PtAl (P213), free-standing 0.61 nm diameter [110] nanowire, 14 atoms per repeat, as Al7Pt7 | DFT (r2SCAN) (remark: this method missed its lab check on elements' work functions; partly reconstructed from the ideal cut) | work function: 4.57 eV
fcc-Rh(111)/melt-quenched-TiN/fcc-Rh(111) stack with a barrier of about 10 Å, most stable of 3 small samples, bottom-up order, parallel close-packed rows, the two leads twinned | DFT (PBEsol) (remark: the same calculation in r2SCAN missed its lab check; a learned potential made the glass; the film is partly ordered) | lowest unrelaxed work of separation among the cuts: 4.01 J/m² | relaxed W_sep, weakest rigid-cut plane: 3.62 J/m² | rigid W_sep between the lower Rh and the TiN: 5.48 J/m² | unrelaxed work of separation of the TiN/upper Rh interface: 4.36 J/m²
gas-phase reaction ReCl3 → ReCl2 + Cl | a collision-limit estimate on ωB97M-V//PBE0-D3(BJ) (remark: not checked against measurements; a ground state's spin is unsure) | log10 of an upper bound on the high-pressure rate constant in s⁻¹ at 200 °C: -19.5 | log10 of an upper bound on the high-pressure rate constant in s⁻¹ at 300 °C: -13.4 | log10 of an upper bound on the high-pressure rate constant in s⁻¹ at 400 °C: -9.2
(101)-oriented SiO2 in the alpha-cristobalite phase with 4.9 surface F atoms per nm², etch step (*O)SiF3 + HF(g) + NH3(g) → *OH + NH3(g) + SiF4(g) (HF breaking the last Si-O back bond, with NH3 as the proton's relay; once the site has reacted with 2 HF), supercell cross-section 1.63 nm² | r2SCAN+rVV10 | highest occupied orbital energy of the initial slab on the absolute vacuum scale: -9.17 eV | energy of the lowest unoccupied state of the initial slab, referenced to vacuum: -2.26 eV | highest occupied orbital energy ε_HOMO of the slab relative to E_vac (post-step, any volatile product removed): -9.21 eV | vacuum-aligned lowest unoccupied level of the product slab, free of gaseous products: -2.24 eV
CuAu-I GaAlAs2, W on the Ga site (W_Ga), ordered compound, μi set to the pure elements | r2SCAN with HSE06 band edges (remark: not checked against measurements) | formation energy with the Fermi level at midgap: 3.51 eV | lowest-formation-energy charge state at midgap: 1 e
TiN(001)/m-ZrO2(010)/TiN(001) stack with 5.5 extra O atoms per nm², O vacancy (2.0 Å into the monoclinic ZrO2(010) from the electrode's outer plane; nearest its centre are O at 1.1 Å, Ti at 2.0 Å and O at 2.1 Å) in a stack | PBEsol on r2SCAN geometries (remark: atoms' shifts narrowly missed their lab check; one small model of the interface; includes a wider rearrangement of the stack; atoms move off their sites; the defect has rebonded away from its first site) | initial-state shift in the 1s binding energy of one oxygen atom caused by the defect centered 1.1 Å away: 0.26 eV | initial-state shift in the 2p binding energy of one titanium atom caused by the defect centered 2.0 Å away: -0.08 eV | initial-state shift in the 1s binding energy of one oxygen atom caused by the defect centered 2.1 Å away: -0.27 eV | initial-state shift in the 3d binding energy of one zirconium atom caused by the defect centered 2.3 Å away: 0.24 eV | defect-induced ΔEB(O 1s) (initial state, one atom 2.5 Å from the defect center, lower of 2 distinct values there): -0.18 eV | defect-induced O 1s BE shift without final-state effects (one atom 2.5 Å from the defect center, higher signed value of the 2 site types there): 0.20 eV
Al in place of Hf at the 180° domain wall on (010) in polar orthorhombic (Pca21) HfO2, with the tetragonal pattern reversed and the polar layers in register, which is locally Pbca, charge -1, defect at (0, 0, 0) of the non-polar parent's cell, one defect per 53 Å² of wall, wall moving with oxygen staying in its cation tetrahedron | r2SCAN on r2SCAN+rVV10 geometries (remark: not checked against measurements) | domain-wall motion barrier without the defect, for the same wall area: 2.063 eV
reaction Ir(Me-amd)(CO)2* → Ir(Me-amd)(CO)* + CO* on Ir(111), Me-amd: N,N'-dimethylacetamidinate | r2SCAN+rVV10//rev-vdW-DF2 (remark: the same calculation in rev-vdW-DF2 missed its lab check; the top lies below the separated reactants or products) | ETS − EIS, with the adsorbed reactant as initial state: -0.04 eV | ETS relative to the gas-phase reactant: -4.00 eV
Ce-doped t-HfO2 (P42/nmc, 6.25% Ce on cation sites), epitaxially strained to the (001) plane of the polar phase at -3% biaxial strain, in its own lowest-energy orientation, single Hf30Ce2O64 SQS | DFT-LDA (remark: not checked against measurements) | short lattice constant of the pseudocubic cell: 4.856 angstrom | bpc (apc ≤ bpc ≤ cpc): 5.044 angstrom | longest pseudocubic lattice parameter: 5.167 angstrom
β1-divanadium hydride | rev-vdW-DF2 | shortest H-H interatomic distance: 2.649 angstrom | d_min(H-V): 1.786 angstrom | shortest V-V interatomic distance: 2.508 angstrom
low-density non-crystalline InGaZnO4 (mass density 5.53 g/cm³), O atom (bonded to 2 Ga and 1 Zn; 2.87 Å from the defect) at an O vacancy holding one H (charge -1; as H on metal; the missing O was bonded to 1 In and 2 Ga; nearest metals Ga at 1.6 Å, In at 2.3 Å, Ga at 2.6 Å, Zn at 3.5 Å and Ga at 3.5 Å) | HSE06 on r2SCAN geometries (remark: such values missed their lab check; a learned potential made the glass; metals trap two of the electrons, and in HSE06 such forms are almost never as stable as charge +1; includes a lasting rearrangement of the glass) | NQCC C_Q for ¹⁷O: 5.48 MHz
4H-carborundum, C-P pair (C_i–P_Si), 4H polytype, charge 0, spin 1/2, on the hexagonal site of Si, about Cs symmetry, nucleus: C with 4 Si at 1.85 to 1.91 Å, 2.67 Å from the atom with the most spin, mean of 2 alike | r2SCAN on HSE06 geometries (remark: in a test radical the isotropic part was over 25% off the all-electron value) | isotropic ¹³C hyperfine coupling constant: 21.7 MHz | anisotropic ¹³C HFC A_aniso (A∥ = A_iso + 2A_aniso): 2.53 MHz
a free-standing (001) film of 6 cation layers cut from monoclinic (P21/c) Hf0.5Zr0.5O2, Hf and Zr in alternate planes, with 1 NH3 taken up on each face per 27 Å² cell | PBEsol on r2SCAN+rVV10 geometries (remark: not checked against measurements; sensitive to the arrangement of H) | absolute vacuum-level difference between the two surfaces: 0.14 eV
the reaction W((CH3)3CN)2(N(CH3)2)* → W((CH3)3CN)(N(CH3)2)* + (CH3)3CN* on Si-terminated tetragonal WSi2(112) | harmonic transition-state theory on r2SCAN+rVV10//rev-vdW-DF2 (remark: the same calculation in rev-vdW-DF2 missed its lab check on barriers) | log10 of the forward rate constant in s⁻¹ at 200 °C: 0.3 | log10 of the forward rate constant in s⁻¹ at 300 °C: 2.6 | log10 of the forward rate constant in s⁻¹ at 400 °C: 4.3 | log10 of the reverse rate constant in s⁻¹ at 300 °C, per site at unit coverages: -3.7
monoclinic ZrO2 (P21/c), interstitial C, charge +1, spin 1/2, about C1 symmetry, nucleus: O with 4 Zr at 2.10 to 2.26 Å, 2.57 Å from the atom with the most spin | r2SCAN on HSE06 geometries (remark: this charge is never the stable one; in a test radical the isotropic part was over 25% off the all-electron value) | isotropic ¹⁷O hyperfine constant A_iso: -16.8 MHz | anisotropic part b of the ¹⁷O hyperfine interaction (A∥ = a_iso + 2b): -2.89 MHz
anatase TiO2(001) with 4.7 terminal OH nm⁻², after Br substitution of 4.7 OH nm⁻², reaction OH(surface) + 1/2 Br2(g) → Br(surface) + 1/2 O2(g) + 1/2 H2(g), 1.28 nm^2 surface supercell | HSE06//r2SCAN+rVV10 (remark: not checked against measurements) | avg. reaction energy, zero to current coverage: 2.10 eV